First-principles data

Crystal; System; Method; Remark; Quadrupole coupling C_Q of ¹⁷O [MHz]
amorphous InGaZnO4 (cooled at 3 K/ps); "O atom (bonded to 3 In and 1 Ga; 2.88 Å from the defect) at an O vacancy holding one H (charge -1; as H on metal; the missing O was bonded to 3 Ga; nearest metals Ga at 1.9 Å, Ga at 2.4 Å, Ga at 2.5 Å, Ga at 2.7 Å and Zn at 3.4 Å)"; LAK on r²SCAN geometries; "such values missed their lab check; a learned potential made the glass; it may ionize in a larger cell; metals trap two of the electrons, and in HSE06 such forms are almost never as stable as charge +1"; 2.19